Simulation summary

Task: estimate the r2SCAN result for BaPd3Te2 in C2/m, no. 12.
Answer: number of 5p electrons per tellurium atom in filled states 4.6 and centroid of the occupied Te 5p PDOS (E_F = 0) -3.68 eV

Q: What does r²SCAN+rVV10 give for C10H7Br3N2O in P-1, no. 2?
A: The number of 2p electrons per carbon atom in filled states is 2.7, the mean energy of the filled carbon 2p states measured from the valence band edge is -5.09 eV, the number of 1s electrons per hydrogen atom in filled states is 0.7, the mean energy of the filled hydrogen 1s states measured from the valence band edge is -5.80 eV, the number of 2p electrons per oxygen atom in filled states is 4.5 and the mean energy of the filled oxygen 2p states measured from the valence band edge is -2.63 eV.

Q: What does r2SCAN give for Ca2NiPt3As4 in P-4m2, no. 115?
A: The number of 3d electrons per nickel atom in filled states is 8.9, the centroid of the occupied Ni 3d PDOS (E_F = 0) is -1.56 eV, the number of 5d electrons per platinum atom in filled states is 8.9, the centroid of the occupied Pt 5d PDOS (E_F = 0) is -3.92 eV, the number of 4s electrons per arsenic atom in filled states is 1.7 and the centroid of the occupied As 4s PDOS (E_F = 0) is -11.70 eV.

Q: What does r2SCAN give for Zr10GeBi6 in P-31m, no. 162?
A: The number of 4d electrons per zirconium atom in filled states is 3.2, the centroid of the occupied Zr 4d PDOS (E_F = 0) is -2.05 eV, the number of 4s electrons per germanium atom in filled states is 1.3, the centroid of the occupied Ge 4s PDOS (E_F = 0) is -9.10 eV, the number of 4p electrons per germanium atom in filled states is 3.1 and the centroid of the occupied Ge 4p PDOS (E_F = 0) is -2.80 eV.